First-principles data

1. KSr2BiO5 (Immm): GGA-PBEsol (remark: doubtful) directional harmonic mean hole mass ⟨1/m<sub>h</sub>*⟩⁻¹ 2.355 m_0
2. YHBrI (P-3m1), ultrathin sheet, 3-layer: r2SCAN+rVV10 directional harmonic mean hole mass ⟨1/m<sub>h</sub>*⟩⁻¹ 1.002 m_0
3. CdMgZn<sub>3</sub>O<sub>5</sub> (P1): GGA-PBEsol directional harmonic mean hole mass ⟨1/m<sub>h</sub>*⟩⁻¹ 0.538 m_0, median energy of optical transitions 5.844 eV, ΔE<sub>mix</sub> vs. I-4 CdZn<sub>4</sub>O<sub>5</sub> and I-4 CdMg<sub>4</sub>O<sub>5</sub> -3.942 meV/atom
4. CoRh3As4S4 (R3): HLE17 directional harmonic mean hole mass ⟨1/m<sub>h</sub>*⟩⁻¹ 0.441 m_0, median energy of optical transitions 2.760 eV
5. In<sub>2</sub>Ga<sub>3</sub>P<sub>4</sub>As (Imm2): r²SCAN directional harmonic mean hole mass ⟨1/m<sub>h</sub>*⟩⁻¹ 0.195 m_0
6. CaPS3 (R-3), sheet, 4 layers: r2SCAN+D4 directional harmonic mean hole mass ⟨1/m<sub>h</sub>*⟩⁻¹ 2.170 m_0
7. HgP<sub>2</sub> (P4<sub>3</sub>2<sub>1</sub>2): r²SCAN (remark: doubtful) directional harmonic mean hole mass ⟨1/m<sub>h</sub>*⟩⁻¹ 0.505 m_0
8. HfZr<sub>2</sub>Se<sub>3</sub>S<sub>3</sub> (Cm): DFT-LDA directional harmonic mean hole mass ⟨1/m<sub>h</sub>*⟩⁻¹ 0.247 m_0
9. Sr<sub>4</sub>Ga<sub>2</sub>SiGeN<sub>2</sub> (Pm): r²SCAN (remark: doubtful: the gap is so narrow that the bands may be inverted) directional harmonic mean hole mass ⟨1/m<sub>h</sub>*⟩⁻¹ 0.218 m_0
10. lanthanum pyrosilicate (C2/m): BEEF-vdW directional harmonic mean hole mass ⟨1/m<sub>h</sub>*⟩⁻¹ 2.477 m_0, highest Gamma-point phonon wavenumber of the calculated cell 987.3 cm-1
11. Mg4As7P (P1): GGA-PBEsol directional harmonic mean hole mass ⟨1/m<sub>h</sub>*⟩⁻¹ 0.821 m_0, Hill-averaged shear modulus G<sub>H</sub> 16.81 GPa, Young's modulus E in the Hill approximation 45.00 GPa, highest Gamma-point phonon wavenumber of the calculated cell 366.7 cm-1, ΔE<sub>mix</sub> vs. Pna21 MgP<sub>2</sub> and Pna21 MgAs<sub>2</sub> 7.256 meV/atom, Voigt-Reuss-Hill Poisson ratio ν<sub>VRH</sub> 0.339
12. SrBeSbH (P3m1): r²SCAN directional harmonic mean hole mass ⟨1/m<sub>h</sub>*⟩⁻¹ 0.417 m_0
13. Cu<sub>2</sub>AlGaTe<sub>4</sub> (C2): GGA-PBEsol directional harmonic mean hole mass ⟨1/m<sub>h</sub>*⟩⁻¹ 0.188 m_0, ΔE<sub>mix</sub> vs. I-42d CuGaTe<sub>2</sub> and I-42d CuAlTe<sub>2</sub> 0.708 meV/atom
14. In<sub>4</sub>P<sub>3</sub>As (P3m1): r²SCAN directional harmonic mean hole mass ⟨1/m<sub>h</sub>*⟩⁻¹ 0.161 m_0
15. Al<sub>2</sub>InB<sub>3</sub>P<sub>3</sub>Sb<sub>3</sub> (P31m): GGA-PBEsol directional harmonic mean hole mass ⟨1/m<sub>h</sub>*⟩⁻¹ 0.276 m_0, Hill-averaged shear modulus G<sub>H</sub> 54.62 GPa, Young's modulus E in the Hill approximation 135.3 GPa, highest Gamma-point phonon wavenumber of the calculated cell 657.9 cm-1, ΔE<sub>mix</sub> vs. P3m1 InBPSb and P3m1 AlBPSb -5.487 meV/atom, Voigt-Reuss-Hill Poisson ratio ν<sub>VRH</sub> 0.239
16. C3N2H4I (C2/m), sheet, 2 layers: r2SCAN+D4 (remark: doubtful) directional harmonic mean hole mass ⟨1/m<sub>h</sub>*⟩⁻¹ 8.642 m_0